Relaxed structures from a DFT study of a free-standing (11-20) film of 2 cation layers cut from α (corundum, R-3c) Ga2O3; indexed on a 5.0 × 5.0 × 13.4 Å cell, bare

They can include metastable forms, forms that only their symmetry keeps from distorting, and reference structures, such as a clean host or a free molecule. Many lattices were held, and may come from another functional. Learned potentials proposed many of the starting structures, and made any amorphous part.

A film (8 Ga and 12 O atoms), relaxed in r2SCAN+rVV10:
20
Lattice="5.3259 0 0 0.6492 7.2698 0 0 0 20.6" pbc="T T F"
O 3.378 7.167 7
Ga 4.036 0.5 8.086
Ga 2.056 6.801 8.167
O 0.439 1.199 8.252
O 5.645 6.044 8.263
O 2.942 1.241 9.46
Ga 4.701 5.111 9.533
O 2.913 5.67 9.474
Ga 1.163 2.159 9.742
O 4.927 3.319 9.761
O 2.264 3.319 10.841
Ga 3.826 2.159 10.861
O 0.279 1.241 11.143
Ga 2.038 5.111 11.065
O 5.576 5.672 11.123
O 2.984 6.044 12.334
O 3.103 1.198 12.35
Ga 4.72 6.801 12.433
Ga 1.374 0.498 12.515
O 0.717 7.162 13.6
